Calculated properties

We ran DFT-HSE06 on the (010) surface plane of Ru₃Pt₂Ni (Cm) (film 5.4 angstroms in thickness) and found that its magnetic moment is 0.91 μB per atom.
We ran DFT-r2SCAN on a substitutional gold impurity at the molybdenum site (AuMo) in A15 Mo₃Ge (Pm3̄n) (1/24 substitution) and found that its substitution energy is 2.69 eV.
When NiOsAl₄B₄ (P4/m) is calculated with DFT-r2SCAN, the density of states within about 0.4 eV of the Fermi level is 0.214 states/eV per atom and the energy of mixing from NiAl2B2 and OsAl2B2 in the P4/mbm structure is -1.058 meV/atom.
We ran r2SCAN+D3(BJ) on a neutral selenium antisite on the sulfur site (SeS) in In₃Se₂S (C2/m) (36-atom supercell) and found that its mean outward shift of the defect site's first shell of neighbours is 0.048 Å and its largest shift of a host atom is 0.052 Å.
When the (110) surface plane of Ag₂CuIn₄ (C2/m) (film 8.1 angstroms in thickness) is calculated with DFT-HSE06, the calculated band gap is 0.00 eV.
We ran DFT-HSE06 on a substitutional silicon impurity at the antimony site (SiSb) in Rb₂SnSb₂ (C2/c) (1/12 substitution) and found that its calculated widest gap near the Fermi level is 0.990 eV, its calculated gap between filled and empty levels is 0.990 eV, its net spin moment of the cell is 1 μB and its largest spin moment on one atom is 0.367 μB.
We ran PET-OMat-S+D3(BJ) (machine-learned potential) on a neutral vacant gallium site (VGa) (site 5 of 8) in Ga₈PAs₄Sb₃ (R3m) (vs. pure elements, 48 atoms/cell) and found that its formation energy is 1.11 eV.
We ran DFT-HSE06 on Zr₂V₃IrGa₂ (Imm2) (remark: doubtful: it includes the strain energy of another functional's geometry) and found that its energy of mixing from Zr5IrGa2 and V5IrGa2 in the I4/mmm structure is 13.44 meV/atom.
When the (10-10) surface of NiIn6Bi2 (P-62m) (13.8 Å film) is calculated with DFT-PBEsol, the work function is 4.19 eV.
When the (110) surface plane of Ba₂Se₃ (I4₁md) (film 8.6 angstroms in thickness) is calculated with DFT-HSE06, the calculated band gap is 2.48 eV.
We ran DFT-PBEsol on CdSnAsSb (Cm) and found that its density of states within about 0.4 eV of the Fermi level is 0.110 states/eV per atom, its shear modulus (Hill average) is 17.09 GPa, its Young's modulus (Hill average) is 45.54 GPa, its Poisson's ratio (Hill average) is 0.332, its longitudinal speed of sound in a polycrystal is 3.441 km/s and its transverse speed of sound in a polycrystal is 1.725 km/s.
When a neutral palladium interstitial (Pdᵢ) in Hf₂Pd (Fd3̄m) (24-atom supercell) is calculated with SOGGA, the density of states within about 0.4 eV of the Fermi level is 1.008 states/eV per atom.
We ran optB88-vdW on a neutral vacant tantalum site (VTa) in Zr₃TaC₂N₂ (R3̄m) (vs. pure elements, 32 atoms/cell) (remark: doubtful: it includes the strain energy of another functional's geometry) and found that its formation energy is 5.87 eV.
We ran DFT-PBEsol on a neutral carbon antisite on the nitrogen site (CN) (site 5 of 5) in Ti₅NbCN₅ (P3m1) (48-atom supercell) and found that its density of states within about 0.4 eV of the Fermi level is 0.352 states/eV per atom.
When the (112̄0) surface plane of YZnAsO (R3̄m) (film 7.8 angstroms in thickness) is calculated with DFT-HSE06, the mean distance to the nearest neighbour is 2.307 Å, the distance between the film's outermost nuclei is 6.642 Å and the shortest distance between two atoms is 2.138 Å.
We ran DFT-PBEsol on a slab cut parallel to the (001) plane of In₂Se (approximately 9 Å thick, with Ag on the outermost In sites) and found that its density of states within about 0.2 eV of the Fermi level is 0.478 states/eV per atom.